DFT results

formula & system & theory & remark & result \\
\hline
non-crystalline HfO$_{2}$ with 6.7 surface OH groups per square nanometer & reaction O-[C3H9Si]* + Hf(NMe2)4 → O-Hf(NMe2)3* + [C3H9Si]NMe2 (Hf(NMe2)4 = tetrakis(dimethylamido)hafnium) at a full inhibitor layer of (diethylamino)trimethylsilane (bound by SiMe3(NEt2) + H* → SiC3H9* + C4H11N; 2.5 per nm²), less one molecule per cell,, in-plane cell area 1.19 nm² & ωB97M-V//r2SCAN+rVV10 & not checked against measurements; an unconfirmed saddle; one patch of a glass that a learned potential made; other bonds change too & transition-state energy relative to the separated reactants 0.20 eV; transition-state energy relative to the adsorbed state 1.35 eV \\
dehydrated amorphous SiO$_{2}$ with 1.4 free OH groups per nm² and strained, exposed Si atoms & reaction O-H* + Ru(tmm)(CO)3 → O-Ru(CO)3(tmm·H)* (Ru(tmm)(CO)3 = tricarbonyl(trimethylenemethane)ruthenium) at a full inhibitor layer of aniline (bound by aniline → C6H6N* + H*; 1.4 per nm²), in-plane cell area 1.45 nm² & r2SCAN+rVV10 & not checked against measurements; a higher saddle may lie on the way; an unconfirmed saddle; one patch of a glass that a learned potential made; the slab has a lower form & transition-state energy relative to the separated reactants 0.50 eV; transition-state energy relative to the adsorbed state 1.17 eV; inhibitor-induced shift in transition-state energy (inhibited minus uninhibited surface, each at its best site) 0.29 eV \\
clean W(110) & reaction HfCl4 → HfCl3* + Cl* at a full inhibitor layer of 1-hexyne (bound by BuCCH → C6H9* + ½ H2; 5.4 per nm²), less one molecule per cell,, in-plane cell area 1.48 nm² & rev-vdW-DF2//r2SCAN+rVV10 & not checked against measurements; from a constrained structure, not a true saddle; the top may be a constrained point on the way into the layer & transition-state energy relative to the separated reactants 1.07 eV; inhibitor-induced shift in transition-state energy (inhibited minus uninhibited surface, each at its best site) 3.69 eV \\
clean Ru(0001) & reaction Ru(dmbd)(CO)3 → C9H9O3Ru* + H* (by C-H scission; Ru(dmbd)(CO)3 = tricarbonyl(2,3-dimethylbutadiene)ruthenium) at a full inhibitor layer of aniline (bound by aniline → C6H6N* + ½ H2; 1.9 per nm²), in-plane cell area 1.57 nm² & optB88-vdW//r2SCAN+rVV10 & not checked against measurements; an unconfirmed saddle; other bonds change too & transition-state energy relative to the separated reactants -1.66 eV; inhibitor-induced shift in transition-state energy (inhibited minus uninhibited surface, each at its best site) 1.21 eV \\
β-Si3N4(0001) with 6.0 OH and 6.0 NH per nm², carrying the product of O-H* + MoOF4 → O-MoOF3* + HF & reaction MoOF3* + H2 → MoHOF2* + HF, in-plane cell area 1.50 nm² & HSE06-D3(BJ)//r2SCAN+rVV10 with a ωB97M-V cluster correction & not checked against measurements; the precursor's own reaction is doubtful; the slab has a lower form & transition-state energy relative to the separated reactants 1.59 eV; ΔE, separated reactants → adsorbed products 0.56 eV; reaction energy from the separated reactants to the separated products 1.22 eV; energy cost of desorbing the volatile by-product 0.66 eV \\
non-crystalline Al$_{2}$O$_{3}$ with 7.2 surface OH groups per square nanometer & reaction O-H* + HfI4 → O-HfI3* + HI, in-plane cell area 1.11 nm² & ωB97M-V//r2SCAN+rVV10 & r2SCAN+rVV10 missed its lab check on barriers; a higher saddle may lie on the way; a lower path may exist; one patch of a glass that a learned potential made; other bonds change too; the slab has a lower form & transition-state energy relative to the separated reactants -1.63 eV \\
bare TiN(100) surface & reaction [C2H5O]* + Ru(EtCp)2 → EtCp* + [C2H5O]Ru(EtCp) (Ru(EtCp)2 = bis(ethylcyclopentadienyl)ruthenium) at a full inhibitor layer of ethanol (bound by EtOH → C2H5O* + ½ H2; 6.7 per nm²), in-plane cell area 1.78 nm² & rev-vdW-DF2//r2SCAN+rVV10 & not checked against measurements; from a constrained structure, not a true saddle & transition-state energy relative to the separated reactants 8.31 eV; transition-state energy relative to the adsorbed state 8.86 eV \\